formula & space group & case & theory & remark & result \\
\hline
AuCuSn2 (100) surface & Pnnm, orthorhombic & film 10.5 angstroms in thickness & PBE+D3(BJ) & doubtful & density of states within about 0.2 eV of the Fermi level 0.417 states/eV per atom \\
CuPt-ordered Ga0.5Al0.5As (11-20) surface & - & film 8.0 angstroms in thickness & r2SCAN & - & ionization potential 5.44 eV \\
ZrTiNO & R3m, rhombohedral & Nb(Ti) center, 14.3% Nb substitution & r2SCAN & - & density of states within about 0.4 eV of the Fermi level 0.374 states/eV per atom \\
Ti3NbCN3 (010) surface & Cm, monoclinic & film 7.5 angstroms in thickness & PBEsol & - & density of states within about 0.2 eV of the Fermi level 0.476 states/eV per atom \\